DFT results

- Sc3RuGaAl2Ge2 (space group Amm2): DFT (r2SCAN) wavelength of the reflectance dip 550 nm, dip reflectivity R_dip 45 %
- Y3PdAg2In3 (space group P-62m): DFT (r2SCAN) Vzz(Y) -1.87 ×10²¹ V/m², quadrupole asymmetry parameter for yttrium 0.21, Vzz(Pd) 4.56 ×10²¹ V/m², quadrupole asymmetry parameter for palladium 0.00, Pd quadrupolar coupling constant CQ (absolute value) 72.8 MHz, highest pure quadrupole resonance frequency of palladium 21.8 MHz
- Y6C2Te3Se (space group C2/m): DFT (r2SCAN) bare plasma frequency ωpl 2.52 eV, root-mean-square Fermi velocity 3.71 ×10⁵ m/s, λ × ρ0 31.7 ×10⁻¹⁶ Ω m², ωp,min 1.74 eV, maximum plasma frequency 3.29 eV, ρλ product along the best axis 18.9 ×10⁻¹⁶ Ω m²
- RbAlMo2O8 (space group P-3m1): DFT (r2SCAN) 2p orbital population per O atom (occupied states) 4.8, normalized first moment of the occupied O 2p projected density of states about the VBM -2.05 eV
- SrRhAsO6 (space group P312): DFT (r2SCAN) avg. spin mag. moment per Rh (own + induced) 2 μB
- CsPt(HF2)F4 (space group C2): r2SCAN shifted to the HSE06 gap refractive index in the long-wavelength limit 1.55, high-frequency dielectric constant ε∞ 2.41, real part of the complex refractive index at 589 nm 1.57, static electronic birefringence 0.055, Δn(589 nm) 0.058, Abbe number (νd) 50
- Y2Rh2Si3 (space group Cmcm): DFT (r2SCAN) ρλ figure of merit along the worst transport axis 34.9 ×10⁻¹⁶ Ω m²
- NbVO4 (space group P2/c): r2SCAN+U me*[010] 2.0 m₀, effective mass of electrons at an angle of 3° to [101] 5.5 m₀, effective mass of electrons at an angle of 2° to [10−1] 12 m₀